Calculated properties

Formula; Space group; System; Functional; Theoretical electronic band gap [eV]
trigonal Ga2ScB3N6; P3m1; -; HSE06 hybrid DFT; 2.55
CaF2-type NiSi2; -; -; rSCAN; 0.00
orthorhombic Ba3Ti2PbO9; Amm2; pressurized to 4 GPa; DFT (PBEsol); 1.37
monoclinic ordered PtSi0.75Ge0.25; Pm; +1.5% biaxial strain parallel to (001); r2SCAN meta-GGA; 0.00